DFT results

Crystal	Symmetry	System	Theory	Result
orthorhombic VHf3NbC5(010) surface	#44	9.0 Å thick	DFT-HSE06	density of states within about 0.2 eV of the Fermi level 0.141 states/eV per atom
tetragonal Zr4CoNi(100) surface	#97	12.7 Å thick	DFT-PBEsol	density of states within about 0.2 eV of the Fermi level 1.247 states/eV per atom
TaPt2	-	(001) film, about 10 Å thick, with Ni for the outermost Pt	BEEF-vdW	density of states within about 0.2 eV of the Fermi level 0.723 states/eV per atom
ScRuNiZn	F-43m	-	DFT-PBEsol	density of states within about 0.2 eV of the Fermi level 0.690 states/eV per atom; mean Fermi velocity 3.817 10⁵ m/s; shear modulus (Hill average) 55.61 GPa; Young's modulus (Hill average) 149.3 GPa; elastic constant C11 204.4 GPa; elastic constant C12 135.1 GPa
tetragonal Ni6SiS2	#107	-	DFT-HSE06	density of states within about 0.2 eV of the Fermi level 0.406 states/eV per atom
monoclinic Mg3ZnAl(110) surface	#12	8.3 Å thick	DFT-HSE06	density of states within about 0.2 eV of the Fermi level 0.402 states/eV per atom
hexagonal MnNiSn	#194	-	DFT-HSE06	density of states within about 0.2 eV of the Fermi level 0.273 states/eV per atom; spin polarisation near the Fermi level -4.40 %; largest spin moment on one atom 4.238 μB
tetragonal silver(II) sulfate (AgSO4)	#82	(100) surface, 8.8 Å thick	DFT (LDA)	density of states within about 0.2 eV of the Fermi level 0.609 states/eV per atom